transition-state theory on r2SCAN+rVV10 gives bis(ethylcyclopentadienyl)ruthenium adsorbed on a full inhibitor layer of acetic acid (bound by AcOH + OH* → C2H3O2* + H2O; 3.4 per nm²) on amorphous WO₃ with 4.1 OH/nm² (model of the native oxide on W) (slab cell with a surface area of 1.46 nm²) (remark: not checked against measurements; may be too low, as electrons probably enter the slab's coarsely sampled conduction band; one patch of a glass that a learned potential made; with estimated vibrations) an Arrhenius activation energy of molecular desorption at 250 °C of 0.78 eV, a log10 of the frequency factor for molecular desorption in s⁻¹ at 250 °C of 18.2, a 150 °C rate constant for desorption as the intact molecule, as log10(k/s⁻¹) of 8.9, a 250 °C rate constant for desorption as the intact molecule, as log10(k/s⁻¹) of 10.7 and a 350 °C rate constant for desorption as the intact molecule, as log10(k/s⁻¹) of 11.9.

transition-state theory on rev-vdW-DF2//r2SCAN+rVV10 gives B2H6 adsorbed on non-crystalline SiO₂ with 4.1 surface OH groups per square nanometer (slab cell with a surface area of 1.45 nm²) (remark: not checked against measurements; one patch of a glass that a learned potential made; the slab has a lower form) an Arrhenius activation energy of molecular desorption at 250 °C of 0.28 eV, a 150 °C rate constant for desorption as the intact molecule, as log10(k/s⁻¹) of 11.2, a 250 °C rate constant for desorption as the intact molecule, as log10(k/s⁻¹) of 11.9, a 350 °C rate constant for desorption as the intact molecule, as log10(k/s⁻¹) of 12.3 and a 450 °C rate constant for desorption as the intact molecule, as log10(k/s⁻¹) of 12.5.

transition-state theory on optB88-vdW//r2SCAN+rVV10 predicts that MoOF4 adsorbed on pristine W(110) (slab cell with a surface area of 1.13 nm²) (remark: not checked against measurements; the adsorbed molecule has a nearly broken bond) has an Arrhenius activation energy of molecular desorption at 250 °C of 3.52 eV, a 150 °C rate constant for desorption as the intact molecule, as log10(k/s⁻¹) of -24.2, a 250 °C rate constant for desorption as the intact molecule, as log10(k/s⁻¹) of -16.2, a 350 °C rate constant for desorption as the intact molecule, as log10(k/s⁻¹) of -10.7 and a 450 °C rate constant for desorption as the intact molecule, as log10(k/s⁻¹) of -6.9.

transition-state theory on optB88-vdW//r2SCAN+rVV10 gives (cyclopentadienyl)tris(dimethylamido)hafnium adsorbed on β-Si3N4(0001) with 6.0 OH and 6.0 NH per nm² (1.50 nm² cell) (remark: not checked against measurements; the slab has a lower form) an Arrhenius activation energy of molecular desorption at 250 °C of 0.78 eV, a 150 °C rate constant for desorption as the intact molecule, as log10(k/s⁻¹) of 9.7, a 250 °C rate constant for desorption as the intact molecule, as log10(k/s⁻¹) of 11.5 and a 350 °C rate constant for desorption as the intact molecule, as log10(k/s⁻¹) of 12.7.

transition-state theory on optB88-vdW//r2SCAN+rVV10 gives tetrakis(dimethylamido)molybdenum adsorbed on a full inhibitor layer of bis(dimethylamino)dimethylsilane (bound by SiMe2(NMe2)2 → SiC4H12N* + C2H6N*; 1.1 per nm²) on pristine (100) surface of TiN (slab cell with a surface area of 1.78 nm²) (remark: not checked against measurements; its electronic state is in doubt; with estimated vibrations) an Arrhenius activation energy of molecular desorption at 250 °C of 0.80 eV, a 150 °C rate constant for desorption as the intact molecule, as log10(k/s⁻¹) of 9.0, a 250 °C rate constant for desorption as the intact molecule, as log10(k/s⁻¹) of 10.9 and a 350 °C rate constant for desorption as the intact molecule, as log10(k/s⁻¹) of 12.1.

transition-state theory on ωB97M-V//r2SCAN+rVV10 gives tricarbonyl(2,3-dimethylbutadiene)ruthenium adsorbed on AlN(0001) fully covered by NH₂ and NH₃ in a 3:1 ratio, one per top Al site (slab cell with a surface area of 1.00 nm²) (remark: not checked against measurements; the polar slab has an unscreened field) an Arrhenius activation energy of molecular desorption at 250 °C of 0.60 eV, a 150 °C rate constant for desorption as the intact molecule, as log10(k/s⁻¹) of 10.8, a 250 °C rate constant for desorption as the intact molecule, as log10(k/s⁻¹) of 12.2 and a 350 °C rate constant for desorption as the intact molecule, as log10(k/s⁻¹) of 13.1.

transition-state theory on rev-vdW-DF2//r2SCAN+rVV10 gives bis(ethylcyclopentadienyl)ruthenium adsorbed on a full inhibitor layer of butylphosphonic acid (bound by BuPO3H2 + OH* → PC4H10O3* + H2O; 3.4 per nm²) on non-crystalline TiO₂ with 4.1 surface OH groups per square nanometer (slab cell with a surface area of 1.46 nm²) (remark: not checked against measurements; one patch of a glass that a learned potential made; with estimated vibrations) an Arrhenius activation energy of molecular desorption at 250 °C of 0.70 eV, a 150 °C rate constant for desorption as the intact molecule, as log10(k/s⁻¹) of 9.9, a 250 °C rate constant for desorption as the intact molecule, as log10(k/s⁻¹) of 11.5 and a 350 °C rate constant for desorption as the intact molecule, as log10(k/s⁻¹) of 12.6.

transition-state theory on rev-vdW-DF2//r2SCAN+rVV10 predicts that H2O adsorbed on a full inhibitor layer of aniline (bound by aniline + OH* → C6H6N* + H2O; 2.3 per nm²) on hydroxylated monoclinic ZrO₂ (-111) surface with a bridging OH density of 4.5 nm⁻² (slab cell with a surface area of 1.33 nm²) (remark: r2SCAN+rVV10 missed its lab check on layers' densities and losses) has an Arrhenius activation energy of molecular desorption at 250 °C of 0.71 eV, a 150 °C rate constant for desorption as the intact molecule, as log10(k/s⁻¹) of 7.8, a 250 °C rate constant for desorption as the intact molecule, as log10(k/s⁻¹) of 9.4, a 350 °C rate constant for desorption as the intact molecule, as log10(k/s⁻¹) of 10.5 and a 450 °C rate constant for desorption as the intact molecule, as log10(k/s⁻¹) of 11.2.

transition-state theory on r2SCAN+rVV10 gives HfCl4 adsorbed on a full inhibitor layer of butanethiol (bound by BuSH + OH* → C4H9S* + H2O; 3.3 per nm²), less one molecule per cell, on non-crystalline HfO₂ with 6.7 surface OH groups per square nanometer (slab cell with a surface area of 1.19 nm²) (remark: not checked against measurements; one patch of a glass that a learned potential made; with estimated vibrations) an Arrhenius activation energy of molecular desorption at 250 °C of 1.70 eV, a log10 of the frequency factor for molecular desorption in s⁻¹ at 250 °C of 17.1, a 150 °C rate constant for desorption as the intact molecule, as log10(k/s⁻¹) of -3.2, a 250 °C rate constant for desorption as the intact molecule, as log10(k/s⁻¹) of 0.7 and a 350 °C rate constant for desorption as the intact molecule, as log10(k/s⁻¹) of 3.3.

transition-state theory on optB88-vdW//r2SCAN+rVV10 gives MoO2Cl2 adsorbed on a full inhibitor layer of acetic acid (bound by AcOH + OH* → C2H3O2* + H2O; 3.9 per nm²), less one molecule per cell, on non-crystalline Ta₂O₅ with 4.7 surface OH groups per square nanometer (slab cell with a surface area of 1.27 nm²) (remark: not checked against measurements; one patch of a glass that a learned potential made; the slab has a lower form; with estimated vibrations) an Arrhenius activation energy of molecular desorption at 400 °C of 1.74 eV, a 250 °C rate constant for desorption as the intact molecule, as log10(k/s⁻¹) of 2.1, a 400 °C rate constant for desorption as the intact molecule, as log10(k/s⁻¹) of 5.8 and a 550 °C rate constant for desorption as the intact molecule, as log10(k/s⁻¹) of 8.2.

transition-state theory on ωB97M-V//r2SCAN+rVV10 gives SiH3Cl adsorbed on amorphous Al2O3 with 7.2 OH per nm² (1.11 nm² cell) (remark: not checked against measurements; includes a surface proton's move; one patch of a glass that a learned potential made; the slab has a lower form) an Arrhenius activation energy of molecular desorption at 250 °C of 0.95 eV, a 150 °C rate constant for desorption as the intact molecule, as log10(k/s⁻¹) of 5.7, a 250 °C rate constant for desorption as the intact molecule, as log10(k/s⁻¹) of 7.9, a 350 °C rate constant for desorption as the intact molecule, as log10(k/s⁻¹) of 9.3 and a 450 °C rate constant for desorption as the intact molecule, as log10(k/s⁻¹) of 10.4.

transition-state theory on r2SCAN+rVV10 gives MoO2Cl2 adsorbed on a full inhibitor layer of methanethiol (bound by MeSH → CH3S* + ½ H2; 7.8 per nm²) on bare Mo(110) (1.54 nm² cell) (remark: not checked against measurements; the adsorbed precursor is ionized, so this holds only at about one per cell; with estimated vibrations) an Arrhenius activation energy of molecular desorption at 400 °C of 1.05 eV, a log10 of the frequency factor for molecular desorption in s⁻¹ at 400 °C of 16.4, a 250 °C rate constant for desorption as the intact molecule, as log10(k/s⁻¹) of 6.3, a 400 °C rate constant for desorption as the intact molecule, as log10(k/s⁻¹) of 8.6 and a 550 °C rate constant for desorption as the intact molecule, as log10(k/s⁻¹) of 10.0.

transition-state theory on r2SCAN+rVV10 gives (2,4-dimethylpentadienyl)(ethylcyclopentadienyl)ruthenium adsorbed on a full inhibitor layer of pyridine (bound by pyridine → pyridine*; 2.5 per nm²), less one molecule per cell, on pristine Ru(0001) (slab cell with a surface area of 1.57 nm²) (remark: not checked against measurements; with estimated vibrations) an Arrhenius activation energy of molecular desorption at 250 °C of 1.42 eV, a log10 of the frequency factor for molecular desorption in s⁻¹ at 250 °C of 18.0, a 150 °C rate constant for desorption as the intact molecule, as log10(k/s⁻¹) of 1.0, a 250 °C rate constant for desorption as the intact molecule, as log10(k/s⁻¹) of 4.3 and a 350 °C rate constant for desorption as the intact molecule, as log10(k/s⁻¹) of 6.5.

transition-state theory on r2SCAN+rVV10 predicts that bis(ethylbenzene)molybdenum adsorbed on pristine Pt(111) (slab cell with a surface area of 1.07 nm²) (remark: a structure isn't fully relaxed; crowded by its periodic images; its electronic state is in doubt; the adsorbed molecule has a nearly broken bond) has an Arrhenius activation energy of molecular desorption at 250 °C of 3.79 eV, a log10 of the frequency factor for molecular desorption in s⁻¹ at 250 °C of 20.8, a 150 °C rate constant for desorption as the intact molecule, as log10(k/s⁻¹) of -24.4, a 250 °C rate constant for desorption as the intact molecule, as log10(k/s⁻¹) of -15.7, a 350 °C rate constant for desorption as the intact molecule, as log10(k/s⁻¹) of -9.9 and a 450 °C rate constant for desorption as the intact molecule, as log10(k/s⁻¹) of -5.7.

transition-state theory on r2SCAN+rVV10 gives butanethiol adsorbed on pristine Rh(111) (slab cell with a surface area of 0.99 nm²) (remark: r2SCAN+rVV10's magnetism here may be an artefact) an Arrhenius activation energy of molecular desorption at 250 °C of 1.89 eV, a log10 of the frequency factor for molecular desorption in s⁻¹ at 250 °C of 18.0, a 150 °C rate constant for desorption as the intact molecule, as log10(k/s⁻¹) of -4.5, a 250 °C rate constant for desorption as the intact molecule, as log10(k/s⁻¹) of -0.1, a 350 °C rate constant for desorption as the intact molecule, as log10(k/s⁻¹) of 2.8 and a 450 °C rate constant for desorption as the intact molecule, as log10(k/s⁻¹) of 4.8.

transition-state theory on optB88-vdW//r2SCAN+rVV10 gives Hf(NO3)4 adsorbed on pristine Cu(111) (slab cell with a surface area of 0.88 nm²) (remark: not checked against measurements; the adsorbed molecule has a nearly broken bond) an Arrhenius activation energy of molecular desorption at 250 °C of 1.01 eV, a 150 °C rate constant for desorption as the intact molecule, as log10(k/s⁻¹) of 6.3, a 250 °C rate constant for desorption as the intact molecule, as log10(k/s⁻¹) of 8.6, a 350 °C rate constant for desorption as the intact molecule, as log10(k/s⁻¹) of 10.2 and a 450 °C rate constant for desorption as the intact molecule, as log10(k/s⁻¹) of 11.2.